## anatase TiO2 supercell of 16 formula units with 2 Y and 1 W substituting for Ti, space group P1, lowest-energy configuration sampled, fully relaxed at zero pressure, a ≤ b in the parent anatase frame, single domain, strain held fixed, 0 K
DFT-LDA results
remark: the same calculation in r2SCAN+rVV10 missed its lab check; seems to include a switch that may be irreversible; the cell is polar, so this may be a frozen ferroelectric's response
permittivity between fields of ±1 MV/cm (along b): 78.0
polarization induced by 1 MV/cm (along b, in the stiffer sense): 3.89 μC/cm²
energy density stored at 1 MV/cm (along b, in the stiffer sense): 1.92 J/cm³
polarization induced by 1 MV/cm (along b, in the softer sense): 9.74 μC/cm²
energy density stored at 1 MV/cm (along b, in the softer sense): 2.50 J/cm³

## ordered Hf0.5Zr0.5O2 (Pc), La at the Zr position, total magnetic moment 1 μB for q = 0 and 0 μB for q = -1
r2SCAN + one-dimensional multiphonon theory with HSE06 coupling results
remark: the same atoms are lower as another defect; the host also self-traps holes; from an extrapolated curve; such values missed their lab check badly, and real capture can be far faster
direct multiphonon capture cross-section at 300 K (hole capture at charge -1): 2.3e-15 cm²

## clean AlAs(001)-c(4×4)β, reaction GaCl3(g) → GaCl2* + Cl* (dissociative adsorption) at the two atoms of one dimer (bare As and bare As), middle dimer of its block, 1.28 nm² cell
rev-vdW-DF2//r2SCAN+rVV10 results
remark: not checked against measurements
adsorption energy before reaction (negative if bound): -0.85 eV
reaction energy (from the separated reactants to the product): -0.63 eV

## intermetallic Mo3Al (Pm-3n), free-standing [110] nanowire (d = 0.81 nm), Al6Mo18 per period, 24 atoms in total
r2SCAN meta-GGA results
share of the bulk's bonds lost in the ideal cut (bonds of up to 3.32 Å): 34 %
share of undercoordinated atoms in the ideal cut: 88 %